GGA-PBEsol run on AgZnVO4 (I-4) finished: formation energy = -1.63 eV/atom
GGA-PBEsol run on AgPt2Cu (Pmmm, #47) finished: formation energy = 0.02 eV/atom